Computed values

Compound	Symmetry	Theory	Remark	E$_{mix}$ (ref. MgO and ZnO, both Fm$\bar{3}$m) [meV atom⁻¹]
MgZnO$_{2}$	P4/mmm	HSE06 hybrid DFT	doubtful: it includes the strain energy of another functional's geometry	-3.315